Computed values

Task: estimate the PBEsol on HSE06 geometries result for interstitial N in monoclinic HfO2 in P21/c (charge +2, spin 1/2, about C1 symmetry, nucleus: O with 1 N at 1.35 Å and 3 Hf at 2.21 to 2.43 Å, 1.35 Å from the atom with the most spin).
Answer: isotropic ¹⁷O hyperfine coupling a -7.50 MHz, axial ¹⁷O hyperfine coupling b (A∥ = a + 2b) -26.3 MHz, quadrupole coupling eQVzz/h of ¹⁷O -10.6 MHz and net spin on the atom (in its Voronoi cell) 0.149 electrons

Task: estimate the r2SCAN on HSE06 geometries result for magnesium on the silicon site (Mg_Si) in low quartz (silica) (charge -1, spin 1/2, about C1 symmetry, nucleus: O with 1 Si at 1.65 Å and 1 Mg at 2.01 Å, with the most spin) (remark: HSE06, which gave the structure, may spread the hole too far; in a test radical the isotropic part was over 25% off the all-electron value).
Answer: isotropic ¹⁷O hyperfine coupling a -69.3 MHz and axial ¹⁷O hyperfine coupling b (A∥ = a + 2b) -93.5 MHz

Q: What does HSE06 give for Ge on Al's site next to a vacancy of Al in alpha-Al2O3 in R-3c (charge -1, spin 1/2, about C1 symmetry, nucleus: O with 3 Al at 1.77 to 1.84 Å, 2.7 Å from the atom with the most spin)?
A: The isotropic ¹⁷O hyperfine coupling a is -4.66 MHz, the axial ¹⁷O hyperfine coupling b (A∥ = a + 2b) is -4.68 MHz, the quadrupole coupling eQVzz/h of ¹⁷O is 3.98 MHz, the field-gradient asymmetry η is 0.16, the net spin on the atom (in its Voronoi cell) is 0.025 electrons and the net s spin on the atom (in its PAW sphere) is 0.001 electrons.

Q: What does PBEsol on HSE06 geometries give for a missing oxygen atom (v_O) in β-gallium oxide (charge +1, spin 1/2, on the O site with 3 Ga at a mean 1.91 Å, about Cs symmetry, nucleus: O with 3 Ga at 1.83 to 1.96 Å, 3.23 Å from the atom with the most spin, mean of 2 alike) (remark: this charge is never the stable one)?
A: The isotropic ¹⁷O hyperfine coupling a is -15.2 MHz, the axial ¹⁷O hyperfine coupling b (A∥ = a + 2b) is -1.64 MHz, the quadrupole coupling eQVzz/h of ¹⁷O is 4.65 MHz and the net spin on the atom (in its Voronoi cell) is 0.021 electrons.